DFT results

w-Al0.83Sc0.17N:Gd with Gd at 16.7% of cation sites, zero external stress, random alloy modelled by one Al32Sc8Gd8N48 SQS by r²SCAN+rVV10 -> effective coordination number of N 3.5, mean bond length of N 1.956 Å
the gas-phase dissociation CH2OH → HCHO + H, parent molecule: hydroxymethyl radical by PBE0-D3(BJ)//ωB97X-D3(BJ) (remark: not checked against measurements) -> bond dissociation energy at 0 K 1.35 eV
amorphous HfO2 with 6.7 OH per nm², reaction [C4H4N]* + Hf(NMe2)4 → NMe2* + [C4H4N]Hf(NMe2)3 (Hf(NMe2)4 = tetrakis(dimethylamido)hafnium) at a full inhibitor layer of pyrrole (bound by pyrrole + OH* → C4H4N* + H2O; 3.3 per nm²), less one molecule per cell,, 1.19 nm² cell by rev-vdW-DF2//r²SCAN+rVV10 (remark: not checked against measurements; one patch of a glass that a learned potential made) -> reaction energy (from the separated reactants to the adsorbed products) -0.51 eV, reaction energy (from the separated reactants to the separated products) -0.04 eV
amorphous InGaZnO4 quenched at 270 K/ps, O atom (bonded to 2 In and 2 Ga; 3.92 Å from the defect) at an O vacancy (charge 0; the missing O was bonded to 1 In, 2 Ga and 1 Zn; nearest metals In at 1.2 Å, Ga at 1.7 Å, Ga at 2.3 Å, Zn at 2.6 Å and In at 3.6 Å) by LAK on r²SCAN geometries (remark: such values missed their lab check; a learned potential made the glass) -> quadrupole coupling C_Q of ¹⁷O -1.61 MHz
bixbyite In2O3 (Ia-3, cubic), carbon atom occupying an oxygen lattice site adjacent to a nitrogen atom occupying an oxygen lattice site (C_{O}–N_{O}), ground-state configuration in each charge state by HSE06 (remark: not checked against measurements) -> relaxation volume (charge +3, Fermi level at the valence band top) 13.5 Å³, relaxation volume (charge +3, Fermi level at the conduction band bottom) 31.3 Å³, slope of the formation energy with tensile biaxial strain in the (001) plane (charge +3, Fermi level at the valence band top, minimum over orientations) -155 meV/%, slope of the formation energy with tensile biaxial strain in the (001) plane (charge +3, Fermi level at the valence band top, maximum over orientations) -139 meV/%, slope of the formation energy with tensile strain under uniaxial stress along [110] (charge +3, Fermi level at the valence band top, minimum over orientations) -71 meV/%, slope of the formation energy with tensile strain under uniaxial stress along [110] (charge +3, Fermi level at the valence band top, maximum over orientations) -30 meV/%
clean C54-TiSi2(001) surface, reaction [C4H9S]* + Hf(NMe2)4 → NMe2* + [C4H9S]Hf(NMe2)3 (Hf(NMe2)4 = tetrakis(dimethylamido)hafnium) at a full inhibitor layer of butanethiol (bound by BuSH → C4H9S* + H*; 5.1 per nm²), A = 1.57 nm², P = 10 Pa by transition-state theory on r²SCAN+rVV10 (remark: not checked against measurements; from a constrained structure, not a true saddle; the final products' energy is unknown; the slab has a lower form; with estimated vibrations) -> log10 of the net rate per site in s⁻¹, ignoring competing reactions (150 °C) -53.4, log10 of the net rate per site in s⁻¹, ignoring competing reactions (250 °C) -44.6, log10 of the net rate per site in s⁻¹, ignoring competing reactions (350 °C) -38.6
MgO (Fm-3m), F on O's site, charge +1, no free-carrier scattering, 1e20 defects/cm³ by HSE06 (partly with r²SCAN force constants) + T-matrix and Boltzmann transport (remark: the same calculation in r2SCAN missed its lab check on dopants that give free carriers) -> lattice thermal conductivity at 300 K (with only the defect's mass change) 54.7 W/(m K)
a-Si3N4 with 4.3 NH2/nm² and 4.3 NH/nm², (cyclopentadienyl)tris(dimethylamido)hafnium adsorbed on a full inhibitor layer of butanal (bound by butanal → C4H8O*; 0.9 per nm²), A = 1.16 nm², P = 10 Pa by transition-state theory on HSE06-D3(BJ)//r²SCAN+rVV10 (remark: not checked against measurements; one patch of a glass that a learned potential made; the slab has a lower form; with estimated vibrations) -> log10 of the equilibrium fractional coverage by the intact molecule, ignoring reactions (250 °C) -3.8
α-quartz SiO2, arsenic atom occupying a silicon lattice site adjacent to a phosphorus atom occupying a silicon lattice site (As_{Si}–P_{Si}), charge -1, spin 1/2, about C1 symmetry, nucleus: As with 3 O at 1.82 to 2.07 Å, part of the defect and with the most spin by HSE06 (remark: this charge is never the stable one) -> quadrupole coupling eQVzz/h of ⁷⁵As -257 MHz, field-gradient asymmetry η 0.34, net spin on the atom (in its Voronoi cell) 0.686 electrons, net s spin on the atom (in its PAW sphere) 0.005 electrons, net p spin on the atom (in its PAW sphere) 0.399 electrons, net d spin on the atom (in its PAW sphere) 0.007 electrons
amorphous indium gallium oxide (3:1 In:Ga) with one O replaced by N, first shell of the O site before the defect is introduced: Ga at 1.93 Å, In at 2.14, 2.16 and 2.27 Å by HSE06 (relaxed in HSE06) (remark: a learned potential made the glass; not checked against measurements, and a related check on crystals missed; the RPA puts such levels lower in energy; one site in one model) -> transition level below conduction band (+1/-1) 0.64 eV
Si substituting for Co at the coincidence interface of B20 CoSi(001) with Ta-terminated WC-type TaN(0001), single antisite per 1.54 nm², domain-matched 8:21 in surface cells, rotated 0°, residual strain of -0.5% and -1.5% in the TaN by RPBE (remark: the same calculation in r2SCAN missed its lab check; an idealized interface, with no sites tried inside the TaN; the interface was relaxed in a higher electronic state; the host has moments that may be an artifact; the conductor would break within itself first) -> Rice-Wang change in the work of separation per antisite atom (negative if embrittling) (antisite atom on the CoSi fracture surface) -0.65 eV
rutile SnO2 (P4_2/mnm, tetragonal), manganese atom occupying a tin lattice site (Mn_{Sn}), ground-state configuration in each charge state by HSE06 (remark: not checked against measurements) -> transition level above valence band (+1/0) 0.28 eV, pressure coefficient of the transition level's height above the valence band (+1/0) -9 meV/GPa, pressure coefficient of the transition level's depth below the conduction band (+1/0) 64 meV/GPa
gas-phase reaction Ge(NMe2)4 → Ge(NMe2)3 + NMe2 by ωB97M(2)//PBE0-D3(BJ) (remark: not checked against measurements) -> bond dissociation enthalpy at 298 K 313.8 kJ/mol
Al3 Ti1 (I4/mmm, tetragonal), antisite titanium on the aluminum sublattice (Ti_{Al}), D0_22-ordered, aluminum site at Wyckoff 2b by r²SCAN + dilute-defect thermodynamics (remark: not checked against measurements) -> effective formation energy at low temperature (stoichiometric crystal) 1.32 eV
fcc Cu(111) / 1 atomic plane of hcp Ru(0001) / fcc Cu(111) junction, listed from the bottom up, coherent, strained by up to 6.5%, close-packed rows parallel, the two leads aligned by r2SCAN (remark: an idealized interface) -> net Bader charge per area of the lower Cu 0.8 e/nm², net Bader charge per area of the Ru -1.6 e/nm², net Bader charge per area of the upper Cu 0.8 e/nm²
reaction Rh(cod)(Cp)* → Rh(cyclo[CCHCHCHCH])(cod)* + H* on Rh(111) precovered with 3.8 NH per nm², 1.57 nm² cell, cod: 1,5-cyclooctadiene by optB88-vdW//rev-vdW-DF2 (remark: the same calculation in rev-vdW-DF2 missed its lab check on clean surfaces' barriers) -> activation barrier from the adsorbed reactant 0.34 eV